DFT results

Experimentally, ScYO3 (phase not stated) has a band gap of 5.8 eV (film, co-sputtered on Ge). HSE06 predicts that orthorhombic perovskite ScYO3 has a calculated band-gap energy of 6.33 eV.
r²SCAN gives AlSc4O3 in P63/mmc a hyperbolic bandwidth of 0.00 eV, a CIELAB chroma of 13, a L* colour parameter of 84, a colour coordinate a* of -1, a b* value of 13 and a minimum plasma energy over polarizations of 2.72 eV.